Computed values

When FeCo2Os (Cmcm) is calculated with PBEsol, the volume per atom is 11.0 A^3/atom.

We ran r2SCAN on TcSc2O5 (P-1) and found that its volume per atom is 12.1 A^3/atom.

When aragonite CaCO3 (Pnma) is calculated with r2SCAN, the computed band gap is 4.90 eV.

When Na2Se2O7 (P-1) is calculated with r2SCAN0, the computed band gap is 6.65 eV.